We ran r²SCAN on an Ag substitutional on In (AgIn) in zinc-blende indium phosphide in F4̄3m (spin-polarized, total moment 1 μB at charge state -1 and 0 μB at charge state -2) (remark: this method missed its lab check) and found that its (2-/-) thermodynamic transition level above the valence band edge is 0.53 eV and its (2-/-) thermodynamic transition level below the conduction band edge is 0.50 eV.
We ran r2SCAN+rVV10 on freestanding 1T-SnS₂ monolayer with one Si adatom (remark: at one charge the adatom has sunk in, nearly as a split interstitial; the same atoms are lower as another defect; such values missed their lab check) and found that its (+/2+) thermodynamic transition level above the valence band edge is -0.06 eV, its (+/2+) thermodynamic transition level below the conduction band edge is 2.01 eV, its charge-state transition energy E(+2/+1) on the absolute vacuum scale is -7.17 eV, its (0/+) thermodynamic transition level above the valence band edge is 2.11 eV, its donor ionization energy (0/+) is -0.16 eV and its charge-state transition energy E(+1/0) on the absolute vacuum scale is -5.00 eV.
When an extra Al atom on the Se side of free-standing Janus monolayer MoSSe in the 2H phase is calculated with r2SCAN+rVV10 (remark: the carrier is lower when delocalised; such values missed their lab check), the acceptor ionization energy (-/0) is 2.04 eV, the (-/0) thermodynamic transition level below the conduction band edge is -0.37 eV and the charge-state transition energy E(0/-1) on the absolute vacuum scale is -3.84 eV.
When Bi on Zn's site in ZnTe in F-43m is calculated with DD-RSH-CAM (remark: spin-orbit coupling matters here, and is left out), the (0/+) thermodynamic transition level above the valence band edge is 1.64 eV, the donor ionization energy (0/+) is 1.17 eV, the acceptor ionization energy (-/0) is 2.05 eV and the (-/0) thermodynamic transition level below the conduction band edge is 0.75 eV.
When Al on In's site next to Mo on In's site in bixbyite In2O3 in Ia-3 (in its lowest form at each charge) is calculated with HSE (remark: its two charges lie on unlike sites or axes; not checked against measurements), the (2+/3+) thermodynamic transition level above the valence band edge is 1.63 eV.
We ran DD-r2SCAN on Zn on Al's site next to a vacancy of O in alpha-Al2O3 in R-3c (in its lowest form at each charge) (remark: not checked against measurements) and found that its (0/+) thermodynamic transition level above the valence band edge is 4.78 eV, its pressure coefficient of the energy separation from the VBM up to the (+1/0) level is -15 meV/GPa and its d(EC − ET)/dp, +1/0 level is 65 meV/GPa.
We ran DD-r2SCAN on a Mg substitutional on Ge (MgGe) in α-quartz germanium dioxide (net spin moment: 4 μB for charge +2, 3 μB for charge +1, metastable defect configuration for charge +1) (remark: it has rearranged away from the named sites; the same atoms are lower as another defect; the spin is unsure) and found that its (+/2+) thermodynamic transition level above the valence band edge is 2.15 eV and its (+/2+) thermodynamic transition level below the conduction band edge is 5.68 eV.
When As at an interstitial site (Asᵢ) in ordered ZnSe₀.₂₅S₀.₇₅ in P4̄3m (ordered alloy) is calculated with r2SCAN with HSE06 band edges (remark: a lower state may be missing; the host's gap may be too narrow), the (0/+) thermodynamic transition level above the valence band edge is 1.30 eV, the donor ionization energy (0/+) is 1.74 eV, the acceptor ionization energy (-/0) is 2.14 eV and the (-/0) thermodynamic transition level below the conduction band edge is 0.89 eV.
We ran rev-vdW-DF2 on paired Fe_Mo and O_S substitutionals at adjacent sites in free-standing monolayer 2H-MoS₂ (remark: its spin or shape changed in this method; such values missed their lab check) and found that its (2-/-) thermodynamic transition level above the valence band edge is 2.27 eV, its (2-/-) thermodynamic transition level below the conduction band edge is -0.54 eV and its charge-state transition energy E(-1/-2) on the absolute vacuum scale is -3.89 eV.
When an adatom of Ni on free-standing monolayer SnS (puckered) is calculated with HSE (remark: the same atoms are lower as another defect; such values missed their lab check), the (0/+) thermodynamic transition level above the valence band edge is 1.16 eV, the donor ionization energy (0/+) is 1.07 eV, the charge-state transition energy E(+1/0) on the absolute vacuum scale is -4.05 eV, the acceptor ionization energy (-/0) is 2.02 eV, the (-/0) thermodynamic transition level below the conduction band edge is 0.21 eV and the charge-state transition energy E(0/-1) on the absolute vacuum scale is -3.19 eV.
When Au at an interstitial site (Auᵢ) in aluminum antimonide in F4̄3m is calculated with DD-RSH-CAM (remark: a lower state may be missing; spin-orbit coupling matters here, and is left out; less sure for a partly filled d or f shell; a charge may not be stable; this method missed its lab check), the (0/+) thermodynamic transition level above the valence band edge is 1.03 eV, the donor ionization energy (0/+) is 0.77 eV, the acceptor ionization energy (-/0) is 1.07 eV and the (-/0) thermodynamic transition level below the conduction band edge is 0.72 eV.
When vanadium (V, which isn't a vacancy) on Zr's site in monoclinic ZrO2 in P21/c (in its lowest form at each charge) is calculated with HSE (remark: not checked against measurements), the (0/+) thermodynamic transition level above the valence band edge is 1.79 eV, the pressure coefficient of the energy separation from the VBM up to the (+1/0) level is -8 meV/GPa and the d(EC − ET)/dp, +1/0 level is 5 meV/GPa.
We ran r²SCAN on Ru at an interstitial site (Ruᵢ) in 4H-silicon carbide (spin-polarized, total moment 0 μB at charge state 0 and 1 μB at charge state -1) (remark: one charge is never the lowest (negative U); this method missed its lab check) and found that its acceptor ionization energy (-/0) is 1.72 eV and its (-/0) thermodynamic transition level below the conduction band edge is 0.88 eV.
We ran DD-r2SCAN on a Fe substitutional on Si (FeSi) in zinc-blende Si₀.₅Ge₀.₅ (atomically ordered alloy, global-minimum geometry for each charge state q) (remark: the spin is unsure; not checked against measurements) and found that its acceptor ionization energy (-/0) is 0.23 eV, its pressure coefficient of the energy separation from the VBM up to the (0/-1) level is 4 meV/GPa and its d(EC − ET)/dp, 0/-1 level is -21 meV/GPa.
When a Sn substitutional on La (SnLa) in cubic lanthanum oxide in Ia3̄ (8a site, CN = 6 (O), d_avg = 2.45 Å) is calculated with HSE (remark: r2SCAN misplaces the host's 4f levels; the host's gap may be too narrow; this method missed its lab check), the (-/+) thermodynamic transition level above the valence band edge is 3.22 eV, the (-/+) thermodynamic transition level below the conduction band edge is 1.73 eV, the (3-/-) thermodynamic transition level above the valence band edge is 4.58 eV and the (3-/-) thermodynamic transition level below the conduction band edge is 0.37 eV.
When a P substitutional on Ta (PTa) in ferroelectric lithium tantalate is calculated with G0W0@r2SCAN + r2SCAN relaxation energies (remark: the host's gap is unsure; the carriers probably lie mostly on the host's atoms; not converged with the cell's size; not checked against measurements), the (0/2+) thermodynamic transition level above the valence band edge is 1.79 eV.